First-principles data

Formula; System; Theory; Remark; Theoretical mean energy of the majority-spin Si p level in the gap above the valence band edge [eV]; Theoretical majority-spin Si p gap-level bottom above the VBM [eV]; Theoretical upper band edge of the in-gap Si p level (majority spin) above the VB edge [eV]; Electron occupancy of the spin-up (majority) Si p level in the gap [%]; Si weight of the majority-spin Si p gap level [%]
cubic BN (F-43m) with Si on 3.12% of the N sites (2.7×10²¹ cm⁻³); periodic array of neutral dopants, at the undoped r2SCAN lattice, site symmetry 3m, no spin-orbit coupling; LAK on r²SCAN geometries; "not checked against measurements; another form is close in energy, and other methods may prefer it"; 1.80; 1.20; 2.05; 100; 26